Calculated properties

Crystal; System; Method; Remark; C 1s core-level binding energy relative to E_F (calibrated against one experimental peak) [eV]
Ru(0001), with a quarter layer of O in hcp hollows (2×2); "C atom (bonded to 2 H and 2 C; one of 2 alike) of intact adsorbed BuPO3H2, coverage 0.57 per nm²"; RPBE ΔSCF on r2SCAN+rVV10 geometries; its lab check passed, but had no case like this; 284.48